DFT results

Formula & Symmetry & System & Method & Remark & Result \\
\hline
Fe2Ni5 & C2/c & (110) surface, 8.0 Å film & PBEsol & - & density of states within about 0.2 eV of the Fermi level 1.014 states/eV per atom; spin polarisation near the Fermi level -64.97 %; largest spin moment on one atom 2.857 μB \\
FeNbSe$_2$ & P2$_1$/c, No. 14 & 2D form, 1-layer slab & HSE06+D3(BJ) & - & density of states within about 0.2 eV of the Fermi level 0.079 states/eV per atom; spin polarisation near the Fermi level 4.45 %; largest spin moment on one atom 2.906 μB \\
VFe2Pt2 & - & (001) film, about 8 Å thick ({110} on the underlying tetragonal axes), with Ni for the outermost Pt & PBEsol & doubtful & density of states within about 0.2 eV of the Fermi level 1.265 states/eV per atom; spin polarisation near the Fermi level -33.77 %; largest spin moment on one atom 2.611 μB \\
Sc2Sb & - & (101) film, about 7 Å thick, with Y for the outermost Sc & WC & - & density of states within about 0.2 eV of the Fermi level 1.726 states/eV per atom \\
Y$_5$GeTe$_4$ & - & (001) slab, thickness: approx. 9 Å & PBEsol & - & density of states within about 0.2 eV of the Fermi level 0.442 states/eV per atom \\
(001)-oriented Ga$_2$Zn$_3$Ag$_2$ surface & C2/m, No. 12 & 13.0 Å thick & HSE06 & - & density of states within about 0.2 eV of the Fermi level 0.213 states/eV per atom \\
(100)-oriented Ag$_2$LaSi$_2$ surface & I4/mmm, No. 139 & 8.5 Å thick & r²SCAN+D3(BJ)+SOC & - & density of states within about 0.2 eV of the Fermi level 0.461 states/eV per atom \\
(11$\bar{2}$0)-oriented ZrNaS$_2$ surface & R$\bar{3}$m, No. 166 & 3.6 Å thick & PBEsol & - & density of states within about 0.2 eV of the Fermi level 0.940 states/eV per atom \\
(100)-oriented MoNbN surface & P4/nmm, No. 129 & 10.8 Å thick & TM & - & density of states within about 0.2 eV of the Fermi level 0.516 states/eV per atom \\
(010)-oriented Al$_4$Ni$_2$Ru$_3$Nb surface & Amm2, No. 38 & 8.4 Å thick & r²SCAN+rVV10 & - & density of states within about 0.2 eV of the Fermi level 0.494 states/eV per atom \\
Y3PdAl3Si2 & - & (10-10) film, about 12 Å thick (on the ordered crystal's own axes), with La for the outermost Y & r²SCAN & - & density of states within about 0.2 eV of the Fermi level 0.250 states/eV per atom \\
(110)-oriented W$_3$Ti surface & Fm$\bar{3}$m, No. 225 & 8.9 Å thick & PBEsol & - & density of states within about 0.2 eV of the Fermi level 0.903 states/eV per atom \\
MnCoZn2 & I4/mmm & (100) surface, 5.5 Å film & PBEsol & - & density of states within about 0.2 eV of the Fermi level 0.589 states/eV per atom; spin polarisation near the Fermi level -27.15 %; largest spin moment on one atom 3.530 μB \\
Al$_3$CuRu$_2$ & - & (010) slab, slab thickness ca. 12 Å, Miller indices {110} in the underlying cubic lattice, Co substitution at the outermost Ru positions & r²SCAN & - & density of states within about 0.2 eV of the Fermi level 0.329 states/eV per atom; spin polarisation near the Fermi level 10.15 %; largest spin moment on one atom 1.498 μB \\
Cu$_2$Pd$_3$Mg & - & (10$\bar{1}$0) slab, slab thickness ca. 7 Å, Miller indices {211} in the underlying cubic lattice, Ni substitution at the outermost Cu positions & HSE06 & - & density of states within about 0.2 eV of the Fermi level 0.208 states/eV per atom; largest spin moment on one atom 1.019 μB \\
Ag$_2$Sc$_2$C & R$\bar{3}$m, No. 166 & - & LDA & - & density of states within about 0.2 eV of the Fermi level 0.469 states/eV per atom \\